DFT results

Calculations on interstitial hydrogen in amorphous InGaZnO4 (average over sites) with DD-PBE0 (remark: a learned potential made the glass; not checked against measurements) yield an energy below the CB edge at which the +1 and -1 charge states have equal formation energies (only the hydride counted for -1) of -0.50 eV.
Calculations on a nearest-neighbor Hf_Si–V_O pair in α-quartz SiO2 in P3_221, No. 154 (charge +1, spin 1/2, about C1 symmetry, nucleus: O with 1 Si at 1.63 Å and 1 Hf at 1.88 Å, 4.57 Å from the atom with the most spin) with r2SCAN on HSE06 geometries (remark: this charge is never the stable one) yield a CQ(¹⁷O) of -2.66 MHz and a net unpaired spin inside the atomic Voronoi polyhedron of 0.016 electrons.